{"formula": "an SnS-type monolayer of PbSe", "case": "relaxed from a polar start", "xc": "DFT (LDA)", "remark": "not checked against measurements; it has no polar well", "valence band maximum with respect to the top-surface vacuum level [eV]": -4.526, "conduction band minimum relative to the top vacuum level [eV]": -3.469}
{"formula": "a bilayer of GaSe-type GaInS2 (S-In-Ga-S from the bottom) on SnSe2 in AbC BaaB stacking", "case": "sites lettered from the bottom, anions in capitals, strained to a common lattice", "xc": "DFT (LDA)", "remark": "not checked against measurements", "valence band maximum with respect to the top-surface vacuum level [eV]": -5.686, "conduction band minimum relative to the top vacuum level [eV]": -5.137}